DFT results

r²SCAN predicts that CaIn6Sn5 (Immm) has a Fermi-level DOS projected onto Ca 3d orbitals (per eV per Ca atom) of 0.35, a Fermi-level DOS projected onto In 5s orbitals (per eV per In atom) of 0.12, a Fermi-level DOS projected onto In 5p orbitals (per eV per In atom) of 0.31, a Fermi-level DOS projected onto Sn 5s orbitals (per eV per Sn atom) of 0.094 and a Fermi-level DOS projected onto Sn 5p orbitals (per eV per Sn atom) of 0.39. r2SCAN+rVV10 predicts that Na3TlCl6 (C2) has a closest Tl–Cl contact distance of 2.59 angstrom and a closest Na–Cl contact distance of 2.74 angstrom. r²SCAN predicts that CuPd2PtO6 (Cmmm) (remark: metallic, and in good metals electrons carry most of the heat) has a bulk-to-shear modulus ratio of 4.04, a longitudinal wave velocity of 5.59 km/s, a transverse acoustic velocity of 2.41 km/s, a mean sound velocity vm of 2.72 km/s, a Debye characteristic temperature of 365 K and a κ_min of 1.2 W/(m·K). r²SCAN gives triclinic K₄O₅Pu (No. 2) a theoretical smallest direct gap of 0.80 eV and a bandgap calculated with spin–orbit coupling (SOC) of 0.72 eV.